Formula & System & Functional & Remark & Result \\
\hline
PtSe2/PtSe2 bilayer in AbC CbA registry with the top layer rotated in plane by 180° & biaxial strain of -2%, stacking sequence read from the bottom up, capital letters denote anions & optB86b-vdW & not checked against measurements; sensitive to the choice of valence shells & energy difference relative to the AbC AcB stacking configuration 110.59 meV per unit cell; interlayer distance between facing atomic planes 3.752 Å \\
an antiparallel bilayer of ZrSe2 with its upper layer shifted 1/6 of the cell's long diagonal from AbC CbA stacking & at +2% biaxial strain, sites lettered from the bottom, anions in capitals, AbC AcB is at 1/3 & r2SCAN+rVV10 & not checked against measurements & energy difference relative to the AbC AcB stacking configuration 42.30 meV per unit cell; interlayer distance between facing atomic planes 3.464 Å; potential step (top vacuum minus bottom vacuum) 11.9 mV \\
SnSe2/SnSe2 bilayer in AbC CbA registry with the top layer rotated in plane by 180° & biaxial strain of +2%, stacking sequence read from the bottom up, capital letters denote anions & optB86b-vdW & not checked against measurements; sensitive to the choice of valence shells & energy difference relative to the AbC AcB stacking configuration 124.96 meV per unit cell; interlayer distance between facing atomic planes 3.814 Å \\
180°-twisted HfSe2 bilayer shifted halfway from AbC AcB to AbC BaC stacking & stacking written from the bottom layer up, anion sites capitalized & HSE06-D3(BJ) on r2SCAN+rVV10 geometries & not checked against measurements; sensitive to the layer spacing, which this method didn't relax & energy difference relative to the AbC AcB stacking configuration 21.21 meV per unit cell \\
SnS2/SnS2 bilayer in AbC CbA registry with the top layer rotated in plane by 180° & stacking written from the bottom layer up, anion sites capitalized & r2SCAN+rVV10 & not checked against measurements & energy difference relative to the AbC AcB stacking configuration 73.61 meV per unit cell; interlayer distance between facing atomic planes 3.786 Å \\